According to hybrid DFT (HSE06), YScSb in I4/mmm has a density of states within about 0.2 eV of the Fermi level of 0.800 states/eV per atom.

At the hybrid DFT (HSE06) level, B2 ruthenium aluminide in Pm-3m (+0.8% (110) biaxial strain) shows a density of states within about 0.2 eV of the Fermi level of 0.633 states/eV per atom, a mean Fermi velocity of 6.680 10⁵ m/s, an energy relative to the unstrained cell of 2.336 meV/atom and a mean in-plane stress, positive in tension of 3.433 GPa.